Calculated properties

formula, symmetry, case, functional, result
GaTe, -, "two-dimensional crystal, under an in-plane biaxial strain of -2.4%", HSE06@PBE, calculated min. direct gap 2.976 eV
NaHgP, "P4/nmm, #129", -, PBEsol, calculated E_g 0.00 eV